Calculated properties

Crystal  Space group  Case  Method  Remark  χ (semilocal DFT) [eV]  Ionization potential (semilocal DFT) [eV]
F8K2Mn  Pnma  (001) surface plane  r2SCAN+rVV10  the crystal distorts in a learned potential  8.03  8.69
Ga4SnSb2Te  I-42m  (110) surface  r2SCAN+rVV10  -  3.95  4.61
BBeLiO3  P-1  (001) surface plane  r2SCAN+rVV10  -  -0.16  6.82
silver vanadium phosphorus oxide  C2/m  (201) surface plane  DFT-r2SCAN  the crystal distorts in a learned potential  4.69  6.84